When a Ga atom (bonded to 4 O; 3.91 Å from the defect) at interstitial H (charge -1; as H on metal; nearest metals In at 1.8 Å, Zn at 2.7 Å, Zn at 2.7 Å, Ga at 2.9 Å and Ga at 3.3 Å) in amorphous InGaZnO4 of low density (5.24 g/cm³) is calculated with DFT (r2SCAN) (remark: not checked against measurements; a learned potential made the glass; usually not the lowest form at this charge; without the cell's charged background, about 0.2 eV higher per unit of positive charge; with the core hole its sign may differ), the initial-state Ga 1s binding-energy shift (relative to its element's mean in the defect-free film) is -0.53 eV and the initial-state Ga 1s binding-energy shift (relative to the same atom without the defect) is -0.06 eV.
When (diisopropylamino)silane adsorbed on methylated amorphous SiO₂ with 2.8 Si-CH₃/nm² and 1.4 OH/nm² (model of SiOCH) (in-plane cell area 1.45 nm²) is calculated with r2SCAN+rVV10 (remark: not checked against measurements; one patch of a glass that a learned potential made; the slab may have a lower form), the molecular adsorption energy (negative if bound) is -0.77 eV.
We ran r2SCAN+rVV10 on 2H-WS2 (P63/mmc) with Br on 1.56% of the S sites (5.7×10²⁰ cm⁻³) (bulk layered crystal, periodic array of neutral dopants, at the undoped r2SCAN+rVV10 lattice, site symmetry 3m) (remark: not checked against measurements) and found that its mean nearest-neighbor distance of Br is 2.625 Å, its displacement of Br from the lattice site is 0.27 Å and its mean nearest-neighbor distance of the replaced atom in the undoped host is 2.409 Å.
When the reaction O-H* + Hf(NMe2)4 → O-Hf(NMe2)3* + HNMe2 (Hf(NMe2)4 = tetrakis(dimethylamido)hafnium) at a full inhibitor layer of hexafluoroacetylacetone (enol) (bound by Hhfac + OH* → C5HO2F6* + H2O; 2.5 per nm²) on amorphous HfO₂ with 6.7 OH/nm² (10 Pa gas pressure, 1.19 nm² cell) is calculated with transition-state theory on HSE06-D3(BJ)//r2SCAN+rVV10 (remark: not checked against measurements; a surface atom is drawn up, over an unknown barrier; an unconfirmed saddle; one patch of a glass that a learned potential made; with estimated vibrations), the Arrhenius activation energy of the reaction from the adsorbed state (250 °C) is 2.46 eV, the log10 of the rate constant of the reaction from the adsorbed state in s⁻¹ (250 °C) is -13.8, the log10 of the reverse rate constant in s⁻¹ (250 °C) is 9.7 and the log10 of the reaction probability per collision (250 °C) is -28.3.
When a single Ir adatom on a bilayer of Rh adopting the in-plane lattice of Ir(111) is calculated with transition-state theory on RPBE with PBEsol's prefactor (remark: not checked against measurements; functionals disagree on its spin; the added element's arrangement is assumed), the rate per path of hopping in the easiest direction (25 °C) is 1.4e+07 s⁻¹, the rate per path of hopping in the easiest direction (100 °C) is 1.6e+08 s⁻¹, the rate per path of hopping in the easiest direction (250 °C) is 2.5e+09 s⁻¹ and the rate per path of hopping in the easiest direction (400 °C) is 1.2e+10 s⁻¹.
We ran hybrid DFT (HSE06) on polar o-Hf₀.₅Zr₀.₅O₂ with 6.25% of the cations replaced by Al and 1.56% of the O sites left vacant as compensation (fully relaxed Hf₁₅Zr₁₅Al₂O₆₃ supercell, one special quasi-random structure) (remark: not checked against measurements) and found that its calculated band gap (counting any defect levels) is 5.22 eV.
We ran r2SCAN+rVV10 on the reaction H(surface) + 1/2 Br2(g) → Br(surface) + 1/2 H2(g) on Si(100)-(2×1), with one H on each dimer atom, after replacing 3.4 H per nm² by Br (1.18 nm² cell) (remark: this method missed its lab check on metals) and found that its mean reaction energy (from zero up to this coverage) is -1.44 eV.
We ran RPBE on Cl at the (10-13)[1-210] symmetric tilt grain boundary in hcp Ru (one solute atom per 0.67 nm²) (remark: only its sign in r2SCAN was checked against measurements) and found that its Rice-Wang change in the work of separation per solute atom (negative if embrittling) (solute left where the cleavage finds it) is -4.33 eV.
When LaPdP (space group P63/mmc) (r2SCAN structure) is calculated with PBEsol + Boltzmann transport with a constant relaxation time (remark: the same calculation in r2SCAN missed its lab check on Hall coefficients for a constant mean free path; the mean Hall coefficient's sign depends on the scattering that is assumed; so anisotropic that a polycrystal's value can lie far from the mean), the ordinary weak-field Hall coefficient at 295 K (negative if electron-like) (field along a) is 26.2 ×10⁻¹⁰ m³/C, the ordinary weak-field Hall coefficient at 295 K (negative if electron-like) (field along c) is 29.5 ×10⁻¹⁰ m³/C and the ordinary weak-field Hall coefficient at 295 K (negative if electron-like) (averaged over directions) is 27.3 ×10⁻¹⁰ m³/C.
We ran a collision-limit estimate on ωB97M-V//PBE0-D3(BJ) on the gas-phase reaction InH3 → InH2 + H (remark: not checked against measurements) and found that its log10 of an upper bound on the high-pressure rate constant in s⁻¹ (200 °C) is -16.6, its log10 of an upper bound on the high-pressure rate constant in s⁻¹ (300 °C) is -10.7 and its log10 of an upper bound on the high-pressure rate constant in s⁻¹ (400 °C) is -6.6.
We ran scalar-relativistic r2SCAN on an isolated pair of neutral V and Ru atoms (lowest electronic state found, head-on collision, by centre-of-mass energy) (remark: not checked against measurements; r2SCAN's free V atom has a configuration that isn't the lowest in CCSD(T)) and found that its distance of closest approach (at 1 eV) is 1.490 Å, its distance of closest approach (at 3 eV) is 1.447 Å, its distance of closest approach (at 10 eV) is 1.347 Å, its distance of closest approach (at 30 eV) is 1.201 Å and its distance of closest approach (at 100 eV) is 0.993 Å.
We ran HSE06-D3(BJ)//r2SCAN+rVV10 on (diethylamino)trimethylsilane adsorbed on a-Si₃N₄ with an areal density of 4.3 per nm² for NH₂ and 4.3 per nm² for NH (in-plane cell area 1.16 nm²) (remark: not checked against measurements; one patch of a glass that a learned potential made; the slab has a lower form) and found that its molecular adsorption energy (negative if bound) is -0.87 eV.
We ran optB88-vdW//rev-vdW-DF2 on atomic Cl coadsorbed with 7.5 preadsorbed O atoms per nm² on Rh(211) (slab cell with a surface area of 1.07 nm²) (remark: the same calculation in rev-vdW-DF2 missed its lab check on clean surfaces) and found that its adsorption energy (negative if bound) is -3.07 eV and its change in adsorption energy from the clean surface (positive if weaker) is 0.76 eV.
We ran r2SCAN+rVV10//rev-vdW-DF2 on the reaction Al(N(CH3)2)2(Cp)* → Al(N(CH3)2)2* + (Cp)* on Al-terminated θ-CuAl2(001) (remark: the same calculation in rev-vdW-DF2 missed its lab check) and found that its activation barrier from the adsorbed reactant is 0.83 eV and its energy of the transition state relative to the gas-phase reactant is -1.96 eV.
When P42/nmc-phase ZrO₂ (tetragonal) (in-plane lattice fixed to the polar phase's (001) plane at +1% biaxial strain, most stable orientation of this phase) is calculated with DFT (LDA) (remark: the same calculation in r2SCAN+rVV10 missed its lab check), the energy relative to the polar Pca21 film is 32.8 meV per formula unit.
We ran r2SCAN+rVV10 with PBEsol's Born charges and ε∞ on a rutile TiO₂ supercell (16 formula units) containing 1 oxygen vacancy and 2 Al substituting for Ti (lowest arrangement found, (101) film strained 50% of the way to the lattice of SnO2, space group P1, the ideal rutile cell's axes, single domain at 0 K and fixed strain) (remark: this method missed its lab check; the rutile cell can't hold a distortion that may lower it; for one orientation of the dopants; the cell is polar, so this may be a frozen ferroelectric's response; undoped rutile TiO2 comes out much too soft) and found that its lowest principal static permittivity is 64.0, its middle principal static permittivity is 84.8 and its highest principal static permittivity is 166.
We ran DFT (PBEsol) on copper (space group Fm-3m) and found that its cohesive energy is 4.08 eV/atom. Experiment gives Cu (Fm-3m) a cohesive energy of 3.5 eV per atom (approximate value).
We ran HSE06 on r2SCAN+rVV10 geometries on Sc-substituted AlN in the zinc blende structure, with a Sc cation site fraction of 16.7% (fully relaxed Al₄₀Sc₈N₄₈ supercell, one special quasi-random structure) (remark: not checked against measurements) and found that its highest filled level relative to the wurtzite phase's (aligned at the anions) is -0.19 eV and its lowest empty level relative to the wurtzite phase's (aligned at the anions) is -0.84 eV.
When the reaction SiMe3(NHSiMe3) → hmds* + H* (by N-H scission, with the H going to the surface's N; SiMe3(NHSiMe3) = hexamethyldisilazane) on clean (100)-oriented TiN surface (10 Pa gas pressure, 1.16 nm² cell) is calculated with transition-state theory on rev-vdW-DF2//r2SCAN+rVV10 (remark: this method missed its lab check on sticking probabilities; with estimated vibrations), the log10 of the rate constant of the reaction from the adsorbed state in s⁻¹ (250 °C) is 3.4.
We ran LAK on r2SCAN geometries on a Zn atom (bonded to 4 O and 1 H; to 4 O without the defect; 1.77 Å from the defect) at an O vacancy holding one H (charge -1; as H on metal; the missing O was bonded to 2 Ga and 1 Zn; nearest metals Ga at 1.7 Å, Zn at 1.8 Å, Ga at 2.5 Å, Zn at 3.1 Å and Zn at 3.3 Å) in amorphous Ga-Zn oxide (Ga:Zn = 1:5) (remark: such values missed their lab check; a learned potential made the glass; metals trap two of the electrons, and in HSE06 such forms are almost never as stable as charge +1) and found that its quadrupole coupling C_Q of ⁶⁷Zn is 20.7 MHz.
When Hf on a lattice site in cubic diamond (carbon) (with 1 × 10²⁰ cm⁻³ of charge-neutral defects) is calculated with HSE06 (partly with r2SCAN force constants) + T-matrix and Boltzmann transport (remark: the same calculation in r2SCAN missed its lab check; from a small supercell, whose images affect the defect strongly), the reduction of the lattice thermal conductivity at 300 K is 86 % and the added thermal resistivity at 300 K is 2.3 m K/kW.
When the reaction O-H* + GeH4 → O-GeH3* + H2 on amorphous Si₂N₂O substrate exposing 1.7 NH₂, 3.4 OH and 3.4 NH sites per square nanometer (10 Pa gas pressure, 1.18 nm² cell) is calculated with transition-state theory on ωB97M-V//r2SCAN+rVV10 (remark: r2SCAN+rVV10 missed its lab check on sticking probabilities; its edge-sharing tetrahedra may be unusually reactive; one patch of a glass that a learned potential made; the slab has a lower form), the log10 of the net rate per site in s⁻¹, ignoring competing reactions (150 °C) is -15.8, the log10 of the net rate per site in s⁻¹, ignoring competing reactions (250 °C) is -12.6, the log10 of the net rate per site in s⁻¹, ignoring competing reactions (350 °C) is -10.4 and the log10 of the net rate per site in s⁻¹, ignoring competing reactions (450 °C) is -8.8.
We ran r2SCAN+rVV10//rev-vdW-DF2 on the reaction CoCp(CO)2* + H* → Co(CO)2* + CpH* on Co/Si-terminated CoSi(100) (remark: this method puts whole depositions too far uphill; the slab's lower magnetic state isn't used) and found that its reaction energy (each species adsorbed separately) is -0.49 eV.
When polar orthorhombic (Pca21) Hf0.5Zr0.5O2 with uncompensated vacancies on 6.25% of the O sites (stress-free, one quasi-random Hf16Zr16O60 cell) is calculated with hybrid DFT (HSE06) (remark: not checked against measurements), the calculated band gap (counting any defect levels) is 2.13 eV.
We ran transition-state theory on rev-vdW-DF2//r2SCAN+rVV10 on the reaction Hf(OtBu)4 → Hf(OtBu)3* + OtBu* (Hf(OtBu)4 = tetrakis(tert-butoxo)hafnium) on native oxide of molybdenum, modeled as amorphous MoO₃ with 4.1 OH per nm² (10 Pa gas pressure, 1.46 nm² cell) (remark: this method missed its lab check on sticking probabilities; from a constrained structure, not a true saddle; one patch of a glass that a learned potential made; with estimated vibrations) and found that its log10 of the rate constant of the reaction from the adsorbed state in s⁻¹ (250 °C) is 12.8.
We ran transition-state theory on CCSD(T)//PBE0-D3(BJ) on the gas-phase reaction SiH3(NHEt) → SiH3(NH2) + C2H4 (remark: not checked against measurements) and found that its log10 of the high-pressure rate constant in s⁻¹ (200 °C) is -20.0, its log10 of the high-pressure rate constant in s⁻¹ (300 °C) is -14.2 and its log10 of the high-pressure rate constant in s⁻¹ (400 °C) is -10.0.
When Mo-site Cu in moly disilicide (space group I4/mmm) is calculated with RPBE + defect scattering theory (remark: not checked against measurements; only the initial slope, as a whole at.% may add far less), the residual resistivity in the dilute limit (averaged over directions) is 111 μΩ cm per at.%.
We ran DFT (r2SCAN) on substitutional H at the O site in orthorhombic Hf₀.₅Zr₀.₅O₂ between TiN(111) electrodes with an excess of 5.6 O per nm² (host: orthorhombic Hf₀.₅Zr₀.₅O₂, site coordination: 2 Hf + 1 Zr, distance from electrode surface plane: 8.0 Å at interface 1, density: 6.3×10¹³ cm⁻²) (remark: one site in one model; the defect moves or rebonds away from this site; includes another atom's leaving its site) and found that its number of Bader electrons that the electrode gains from the defect is -0.37, its Bader charge of the H atom is -0.53 e and its length of the H atom's shortest bond, to Zr is 2.03 Å.
When rutile TiO2 with 2 Al for Ti and 1 O vacancy in 16 formula units (lowest arrangement found, (101) film at 0% biaxial strain, space group Fmm2, the ideal rutile cell's axes) is calculated with DFT (LDA) (remark: the same calculation in PBEsol on the r2SCAN+rVV10 structure missed its lab check; functionals give different space groups; for one orientation of the dopants), the optical permittivity along a is 6.27, the optical permittivity along b is 6.27 and the optical permittivity along c is 7.71.
When AlN in the flat-layer P6_3/mmc-type hexagonal structure (planarity imposed), 25% of cation sites occupied by Sc (epitaxially strained to the (0001) plane of the wurtzite phase at 0% biaxial strain, single Al₃₆Sc₁₂N₄₈ SQS) is calculated with DFT (PBEsol) (remark: not checked against measurements), the energy relative to the wurtzite film is 240.2 meV per formula unit.
We ran RPBE//rev-vdW-DF2 on CoH* on Si-terminated CoSi₂(111) (remark: the same calculation in rev-vdW-DF2 missed its lab check) and found that its formation energy (against Co(s) and H2(g)) is -0.45 eV.
We ran DFT (PBEsol) on Al(111) with 1/4 ML of substitutional In in the topmost layer (remark: the added element's arrangement is assumed) and found that its work function is 4.08 eV.